Simulation summary

formula & space group & system & functional & remark & result & experiment \\
\hline
WMoIn2As2 & C2/m & (010) surface, 8.3 Å film & PBEsol & - & surface energy γ 1.12 J m-2 & - \\
ordered Ge0.75Si0.25(11-20) surface & P3m1, trigonal & H-terminated 5.9 Å slab & HSE06 & - & computed Eg 2.71 eV & - \\
VNbTa2O10 & Pm, monoclinic & - & LAK & doubtful: it includes the strain energy of another functional's geometry & E_f -2.84 eV/atom & - \\
Ruddlesden-Popper barium orthostannate(0 0 1) surface & - & d_slab = 13.2 Å & PW91 & - & electron affinity χ 1.21 eV & - \\
Mg2C2O3Se3 & C2 & N substituting for O (3-fold site), 1 in 9 & PBE & - & substitution energy 3.30 eV & - \\
WSiGe & Cmmm, orthorhombic & - & PBE & - & density of states within about 0.4 eV of the Fermi energy 0.194 states/eV per atom & - \\
Sn4S5TeSe2 & Cm, monoclinic & - & rVV10 & doubtful: it includes the strain energy of another functional's geometry & formation energy referenced to the R3m phases of Sn4S5Se3 and Sn4S5Te3 3.328 meV/atom & - \\
Sn3ZrS8 & P2/m, monoclinic & two-dimensional (2D) nanosheet, 1-layer-thick film & PBE+D3(BJ) & - & energy of cleavage 0.33 J m-2 & - \\
strontium titanate (SrTiO3) & R3m, rhombohedral & substitutional vanadium on the titanium site, 14.3% V-doped & PBE & doubtful & net spin magnetization integrated over the cell 1 Bohr magnetons & - \\
NiPdGe2(1 0 0) surface & Pmn2_1, orthorhombic & d_slab = 7.0 Å & r²SCAN & - & surface energy γ 1.35 J m-2 & - \\
AlB3P4 & P-43m & - & HSE06 & - & computed Eg 1.63 eV & - \\
GeBi2Te4 & R-3m & sheet, 2 layers & HSE06 & - & E_vac − E_VBM 5.16 eV & - \\
Mg4ZnO5 & C2/m & (100) surface, 12.9 Å film & WC & - & electron affinity χ 3.80 eV & - \\
MoHfSi(0 0 1) surface & Pnma, orthorhombic & d_slab = 4.1 Å & PBEsol & - & work function 4.44 eV & - \\
Si2Ge2H & - & two-dimensional (2D) nanosheet, H → Cl in the outermost H layer & HSE06@PBE & - & computed direct band gap 1.158 eV & - \\
Ge2InSbTe5 & P3m1, trigonal & neutral oxygen interstitial defect, 36-atom cell, chemical potentials of the pure elements & PBE & doubtful: it includes the strain energy of another functional's geometry & defect formation energy -0.78 eV & - \\
Ti2Ag & I4/mmm & In substituting for Ag, 1 in 9 & LDA & - & substitution energy -0.29 eV & - \\
NiPtGeSi(1 0 0) surface & Pmn2_1, orthorhombic & d_slab = 10.7 Å & r²SCAN & - & total density of states (TDOS) at EF 0.302 states/eV per atom & - \\
MnAu2Al & Fm-3m & (110) surface, 4.5 Å film & RPBE & - & net magnetic moment μ 1.15 Bohr magnetons per atom & - \\
zinc-blende CdTe & F-43m & neutral Cd vacancy, 32-atom cell & r²SCAN & - & computed largest spacing between adjacent energy levels near the Fermi level 1.238 eV; computed energy gap between occupied and unoccupied states 0.000 eV & undoped CdTe (F-43m): band gap = 1.5 eV (bulk) \\
GaAuPAs(11-20) surface & R3m, rhombohedral & d_slab = 5.8 Å & PBE & - & E_vac − E_VBM 5.00 eV & - \\
Bi2Ca & - & (001)-oriented slab, ~9 Å thick, outermost Ca replaced by Sr & PBEsol & - & ⟨dNN⟩ 3.134 Å; thickness between the outermost atoms 7.271 Å; first-neighbor distance from a substitutional site to the film's host atoms 3.393 Å & - \\
ZrLiSiAs & P4/nmm & - & PBE & - & computed Eg 0.00 eV & - \\
TiSSe & P-3m1, trigonal & two-dimensional (2D) nanosheet, layer count 2 & LDA & - & E_vac − E_VBM 6.40 eV & - \\